solid Sc(C13H28N3)(C5H5)2 (C13H28N3 has SMILES CC(C)N=C([N-]C(C)C)N(C(C)C)C(C)C), molecular crystal, space group P21/c, 4 formula units per primitive cell, hypothetical packing copied from the Y analogue
functional: rev-vdW-DF2
mean Sc-N bond length: 2.204 Å
mean Sc-C bond length: 2.518 Å
shortest intermolecular C-H contact: 2.66 Å
shortest intermolecular H-H contact: 2.16 Å
shortest intermolecular C-C contact: 3.55 Å